DFT results

Compound & Space group & System & Theory & Remark & Result \\
\hline
the aqueous oxidation of the Si-Si bond of SiH2(OH)-Si(GeH3)3 (a cluster model of SiGe) by peracetic acid & - & 3 further explicit waters, etchant at 1 mol/L, multistep oxidation & ωB97M-V/SMD//B3LYP-D4 & this method missed its lab check; in ωB97M-V/SMD it lies below a neighboring minimum, so is no barrier from that side & Gibbs energy change at 25 °C on going from the separated reactants to transition state 1 (Si-O formation accompanied by 2 H transfers) 63.0 kJ mol⁻¹ \\
α-quartz SiO2 & P3221 & Mg on Si's site next to Sn on Si's site, net spin 2 μB at charge +2 and 1 μB at charge +1, in a metastable form at charge +1 & r²SCAN & it has rearranged away from the named sites; the same atoms are lower as another defect; one charge would lose its carrier to a band; such barriers missed their lab check, and real ones can be far lower & classical hole capture barrier at charge +1 from the configuration coordinate diagram 0.50 eV \\